Calculated properties

With rev-vdW-DF2//r2SCAN+rVV10, we obtain for tetrakis(ethylmethylamido)hafnium adsorbed on hydroxylated monoclinic HfO2(-111) surface with 2.3 terminal and 2.3 bridging OH groups per nm² (1.31 nm² cell) (remark: not checked against measurements) an adsorption energy for molecular (undissociated) adsorption, negative if favorable of -1.77 eV.